Simulation summary

Calculations on tetragonal La2ScAs2 [P4/mbm, no. 127] with r²SCAN+rVV10 yield a mean atomic volume of 25.8 Å3/atom.
With r²SCAN+rVV10, we obtain for rhombohedral Cs2Rb2KCuSb2 [R-3m, no. 166] a mean atomic volume of 39.8 Å3/atom.
With DFT-r2SCAN, we obtain for monoclinic Sc3Zr2TaN6 [C2/m, no. 12] a N(EF) including spin-orbit coupling of 0.27 per eV per atom and an atomisation energy per atom including spin-orbit effects of 6.92 eV per atom.
Calculations on C10H16O10Zn [P-1] with r²SCAN+rVV10 yield an electron effective mass for density of states calculations of 3.7 m_0, an effective density of states at the conduction band edge at 300 K of 1.8e+20 cm^-3, a CB1–CB2 separation of 1.06 eV, a hole effective mass mp* of 6.6 m_0, a density of states effective mass of holes of 6.4 m_0 and a valence-band effective DOS at 300 K of 4e+20 cm^-3.
With DFT-r2SCAN, we obtain for hexagonal Mg14NbSb [P-6m2, no. 187] a N(EF) including spin-orbit coupling of 0.50 per eV per atom.
Calculations on monoclinic C6H10Cl6N4Sn [P21/c, no. 14] with r²SCAN+rVV10 yield a first-neighbor distance r(N–H) of 1.02 Å, a first-neighbor distance r(C–H) of 1.08 Å, a first-neighbor distance r(H–Cl) of 2.43 Å and a first-neighbor distance r(Sn–Cl) of 2.43 Å.
With DFT-r2SCAN, we obtain for rhombohedral Fr2ZrTe3O12 [R-3m, no. 166] a principal component of the electric field gradient at the tellurium site of -18.4 ×10²¹ V/m² and a ηQ(Te) of 0.31.
With DFT-r2SCAN, we obtain for orthorhombic Sr2NiSi3 [Pmm2, no. 25] a product of resistivity and electron mean free path along the least favourable axis of 33.4 ×10⁻¹⁶ Ω m².
Calculations on tetragonal CaSnBi2 [P4/mmm, no. 123] with r²SCAN+rVV10 yield a distance between nearest bismuth atoms of 3.22 Å and a first-neighbor distance r(Ca–Sn) of 3.28 Å.
With r²SCAN+rVV10, we obtain for triclinic C15H15NO4S [P-1, no. 2] a Bader partial charge averaged over C sites of 0.14 e, a Bader partial charge averaged over H sites of 0.10 e, a Bader partial charge averaged over O sites of -1.29 e, a Bader partial charge averaged over N sites of -1.47 e and a Bader partial charge averaged over S sites of 3.14 e.
Calculations on trigonal Ni2PdSb6 [P-31m, no. 162] with DFT-r2SCAN yield an imaginary part of the interband dielectric function at 3 eV of 16 and an imaginary part of the interband dielectric function at 5 eV of 5.7.
With r²SCAN+rVV10, we obtain for hexagonal Y6CrSb2 [P-62m, no. 189] a Bader partial charge averaged over Y sites of 1.20 e, a Bader partial charge averaged over Cr sites of -2.81 e and a Bader partial charge averaged over Sb sites of -2.18 e.
With DFT-r2SCAN, we obtain for the 193Ir Mössbauer spectrum of trigonal Ba5Ir2O9 [P321, no. 150] a mean isomer shift δ with respect to metallic iridium of -0.89 mm/s.
With DFT-r2SCAN, we obtain for rhombohedral AgNiSe2 [R-3m, no. 166] a net magnetic moment μ of 0.24 Bohr magnetons per atom.
With r²SCAN+rVV10, we obtain for LiScPaSe4 [Imma] a first-neighbor distance r(Li–Se) of 2.59 Å, a first-neighbor distance r(Sc–Se) of 2.72 Å and a first-neighbor distance r(Pa–Se) of 2.84 Å.
With r²SCAN shifted to the HSE06 gap, we obtain for orthorhombic Li7AuN2 [Cmmm, no. 65] a refractive index n (λ → ∞) of 3.49, an optical dielectric constant of 12.2, a refractive index at 589 nm of 4.27, a birefringence Δn at long wavelengths of 1.192, a double refraction for 589 nm light of 1.549 and a direct-transition absorption onset at α = 1 × 10⁴ cm⁻¹ of 0.35 eV.